Simulation summary

| Formula | Space group | Case | Method | Result |
|---|---|---|---|---|
| TlFe2Se2 | Cmcm | - | DFT (r2SCAN) | volume 22 Å³/atom |
| Al1 Fe14 Ti1 | No. 65 | - | DFT-PBEsol | mean spin polarisation of a current that phonons alone scatter 35 %; largest spin polarisation along any direction of a current that phonons alone scatter 48 %; size of the mean spin polarisation of a current that phonons alone scatter 35 %; phonon-limited resistivity at 300 K along the best direction 26.29 μΩ cm |
| chalcopyrite cadmium silicon arsenide | - | - | DFT (r2SCAN) | lattice thermal conductivity in its best direction at 300 K by the Boltzmann equation in r2SCAN 7.94 W/(m K) |
| Ta2GaC MAX phase | - | - | Eliashberg theory (on r2SCAN's linear response, with PBEsol's spin-orbit correction) | Sommerfeld coefficient γ in r2SCAN, with any correction for spin-orbit coupling 5.76 mJ/(mol K²); superconducting temperature by anisotropic Eliashberg theory in r2SCAN, with any correction for spin-orbit coupling 1.1 K; electron-phonon coupling λ 0.47; superconducting temperature by isotropic Eliashberg theory 1.0 K; London penetration depth without defects in r2SCAN, with any correction for spin-orbit coupling 49 nm; coherence length without defects in r2SCAN, with any correction for spin-orbit coupling 495 nm |
| (01-12) Co9 Sc2 Th1 surface | No. 166 | - | DFT (r2SCAN) | work function 4.0 eV |
| La2SnTe | C2/c | - | hybrid DFT (HSE06) | formation energy -1.4 eV/atom |
| Na7Cd5 | C2/m | (010) surface | r2SCAN+rVV10 | work function 3.2 eV |
| Bi1 Sc6 Te5 | No. 12 | - | r2SCAN+rVV10 | density 6.06 g/cm³; energy above competing phases 63 meV/atom; cohesive energy 4.56 eV/atom; states at Fermi level 0.67 per eV per atom |
| P1 Sn3 Zr5 | No. 193 | - | DFT (r2SCAN) | bulk modulus 117 GPa |
| calcite-type vanadium borate | No. 167 | - | Boltzmann equation in r2SCAN+U+rVV10 | share of the lattice thermal conductivity that is tunnelling between modes at 300 K by the Boltzmann equation in r2SCAN+U 0.85 %; mean width of the phonons, as a share of their frequency, at 300 K by the Boltzmann equation in r2SCAN+U 0.56 % |
| Pd1 V7 | No. 229 | - | DFT (r2SCAN) | volume 13 Å³/atom |
| Sn1 Te4 Zr1 | No. 36 | - | DFT (r2SCAN) | calculated band gap 0.5 eV |
| ScZrTcRu | F-43m | - | DFT (r2SCAN) | formation energy -0.4 eV/atom |
| BaAl2Sb2O7 | R32 | - | hybrid DFT (HSE06) | lattice thermal conductivity in its best direction at 300 K by the Boltzmann equation in HSE06 3.16 W/(m K) |
| Fe2 La1 P2 | No. 139 | - | DFT (r2SCAN) | formation energy -0.9 eV/atom |
| MgGa2SnN4 | I-42m | - | HSE06 with independent particles | electronic permittivity by independent particles on HSE06's bands 4.98; absorption coefficient at 248 nm on HSE06's bands 18.73 per μm |
| Ge1 O9 V3 | No. 90 | - | r2SCAN+U | bulk modulus 29 GPa |
| Cs1 Cu1 S3 Zr1 | No. 63 | - | r2SCAN+rVV10 | formation energy -1.5 eV/atom |
| Bi2Sb2Te3Se3 | R3m | plane: (1 0 1), donors: 5, acceptors: 5, bias: 0.3, share: 50 | HSE06's form (at 50% exact exchange) with spin-orbit coupling, on the junction's k-mesh | calculated band gap of the junction's crystal, with spin-orbit coupling 0.18 eV |
| Cl6 Mn1 Nb1 | No. 163 | double counting: following, kelvin: 600 | PBEsol+DMFT at 600 K, paramagnetic | paramagnet's gap by DMFT 0.0 eV; paramagnet's largest lasting local moment along one axis by DMFT 4.85 μB; largest instantaneous local moment along one axis by DMFT 4.86 μB |
| B1 K1 Li2 O3 | No. 62 | - | DD-r2SCANH | calculated band gap 8.6 eV |
| half-Heusler hafnium nickel tin | - | - | strained cells' levels (r2SCAN, without spin-orbit coupling) | electrons' deformation potential 1.0 eV |
| B1 Se3 Y4 | No. 65 | - | r2SCAN with the coupling to phonons | Sommerfeld coefficient γ in r2SCAN, with any correction for spin-orbit coupling 5.75 mJ/(mol K²) |
| Cu1 La1 Mg4 | No. 189 | - | DFT (r2SCAN) | resistivity at 300 K of a square wire 8 nm wide in r2SCAN, with any correction for spin-orbit coupling 24.1 μΩ cm; Drude lifetime of the electrons at 300 K in r2SCAN, with any correction for spin-orbit coupling 11.1 fs; phonon-limited resistivity at 77 K by Ziman's formula in r2SCAN, with any correction for spin-orbit coupling 6.74 μΩ cm; plasma energy in r2SCAN, with any correction for spin-orbit coupling 3.41 eV; rise of the phonon-limited resistivity with temperature at 300 K 0.357 % per K; ratio of the highest to the lowest resistivity by direction in r2SCAN, with any correction for spin-orbit coupling 3.98 |